Crystal; Symmetry; Functional; Remark; ΔE_f [eV per atom]
BaRu2GeP; I4mm; PET-OMAD-S (machine-learned potential); -; -0.71
Ti5Ru3; P4/mmm; DFT (PBEsol); -; -0.59
Mg₄PdHg₂ intermetallic; R3̄m; BEEF-vdW; -; -0.24
cobalt palladium tin antimonide Co₆Pd₂Sn₃Sb; Pmm2; vdW-DF-cx; doubtful: it includes the strain energy of another functional's geometry; 0.10